Calculated properties

Q: What does DFT (PBEsol) give for a self-supporting film (orientation (100), thickness 1.73 nm) of Ni (Fm-3m, cubic) (10 atomic layers)?
A: The relaxed interlayer spacing (layers 1 and 2 from the top) is 1.671 Å, the relaxed interlayer spacing (layers 2 and 3 from the top) is 1.745 Å and the relaxed interlayer spacing (layers 3 and 4 from the top) is 1.738 Å.

Task: estimate the DFT (r2SCAN) result for a self-supporting film (orientation (100), thickness 0.72 nm) of Nb3Al (Pm-3n, cubic) (5 atomic layers, both faces Al/Nb-terminated) (remark: magnetic here, unlike the bulk, perhaps spuriously).
Answer: relaxed interlayer spacing (layers 1 and 2 from the top) 1.055 Å, relaxed interlayer spacing (layers 2 and 3 from the top) 1.432 Å and relaxed interlayer spacing (layers 3 and 4 from the top) 1.432 Å